Simulation summary

compound, space group, case, functional, remark, result, lab value
Pb6Hg2S3Se5, Pm, -, PET-OMAD-S (machine-learned potential), -, volume per atom 27.1 Å^3/atom, -
RuFe2Ni, P4/mmm, on the lattice of RuFe2Pt, SCAN, -, total magnetic moment per atom 2.04 μB per atom, -
Sn3PbSe2Te2, I4/mmm, +3% biaxial strain in the (001) plane, DFT-LDA, -, strain energy per atom 21.40 meV per atom; average in-plane stress (tensile positive) 3.850 GPa, -
bct carbon, I4/mmm, -, GFN1-xTB (tight binding), -, bulk modulus K 493 GPa, "C (diamond, Fd-3m): bulk modulus = 442 GPa (isothermal)"
beta-trisilicon tetranitride, -, -1.2% biaxial strain in the (0001) plane, DFT (PBEsol), -, ε_⊥ (normal to the (0001) plane) 0.549 %, -
Cd3ZnSe2Te2, Cm, -2% uniaxial strain along [001], DFT (r2SCAN), -, distance from Cd to its farthest first-shell neighbor 2.825 Å; mean transverse strain ε_trans 0.697 %, -
Heusler LiNi2Sn, -, -, DFT-LDA, -, mean density of states in a window of roughly ±0.2 eV centred on E_F 0.598 states/eV per atom; mean Fermi speed 5.449 10⁵ m/s, -
NaLiBr2, P4/mmm, -, DFT-LDA, -, conduction-band effective mass 0.31 m0, -
Mg3SeTe2, P-3m1, -, AM05, -, orientationally averaged effective hole mass (harmonic average) 0.314 m0, -
CaYAl8, Cmmm, -1.2% uniaxial strain along [010], DFT-LDA, -, volume per atom 19.5 Å^3/atom, -
LiScF4 (lithium scandium tetrafluoride), R-3m, +4.5% shear strain between [0001] and [1-100], DFT (PBEsol), -, strain energy per atom 2.542 meV per atom; shear stress τ 1.745 GPa, -
InSc5N6, P-6m2, -, MACE-MPA-0 (machine-learned potential), -, bulk modulus K 157 GPa, -
InGaN2, P3m1, -1% uniaxial strain along [11-20], GFN1-xTB (tight binding), -, strain energy per atom 0.490 meV per atom; uniaxial stress (tension positive) -1.056 GPa, -
Y4As2S3, P-6m2, -, DFT-LDA, -, heat of formation -1.72 eV/atom, -
Li2ZrWO6, R3, -, DFT (PBEsol), -, volume per atom 10.7 Å^3/atom, -
Ba2CeMoS6, P4/mmm, -, LAK, doubtful, spin polarisation in the vicinity of the Fermi level 99.48 %; max. atomic spin moment m_s 1.650 μ_B, -
TaNbTe5, Pm, -, DFT (PBE), -, minimum first-shell distance around Ta 2.647 Å; distance from Ta to its farthest first-shell neighbor 2.837 Å, -
AlN, P63/mmc, -, hybrid DFT (HSE06), -, calculated bandgap 2.96 eV, "AlN (hexagonal, P63mc): band gap = 6.3 eV"
Ni3SnPbS2, R-3m, -, DFT-LDA, -, mean density of states in a window of roughly ±0.2 eV centred on E_F 0.522 states/eV per atom, -
Sb2Te3 (antimony tritelluride), -, "2D sheet, +3% biaxial strain in its plane", DFT (PBE), -, strain energy per atom 12.99 meV per atom; avg. in-plane σ_2D (tension > 0) 2.003 N/m, -
HfZrTi2O8, Pm, -, DFT (PBEsol), -, calculated lowest direct bandgap 3.421 eV, -
ScAlO3 (scandium orthoaluminate), R3, R3 order with 62% unlike pairs, MACE-MPA-0 (machine-learned potential), -, shear modulus (VRH average) 96.25 GPa; Hill-averaged Young's modulus 247.3 GPa; largest normal-mode wavenumber at the simulation cell's Brillouin-zone center 721.8 cm^-1; energy measured from that of the R32 ordering with an unlike-pair fraction of 75% -2.975 meV per atom; Voigt-Reuss-Hill Poisson ratio ν_VRH 0.285; longitudinal acoustic velocity (polycrystalline average) 9.081 km/s, "ScAlO3 (Pnma): longitudinal speed of sound = 9.25 km/s (polycrystal, bulk density 4.15 g/cm3); ScAlO3 (perovskite, Pnma): shear modulus = 140 GPa (isotropic aggregate)"
W4S5Se3, P3m1, -, HSE06@PBE, -, calculated bandgap 1.21 eV, -
ZrSiO4, P-6m2, -, DFT (PBE), -, density 2.138 g/cm^3; average nearest-neighbor distance ⟨d_NN⟩ 1.712 Å; unit-cell parameter a 5.876 Å; c-axis lattice parameter 9.521 Å; average of the 4 shortest interatomic distances from the Zr site 1.958 Å, "ZrSiO4 (zircon, I41/amd): density = 4.6 g/cm³ (298 K)"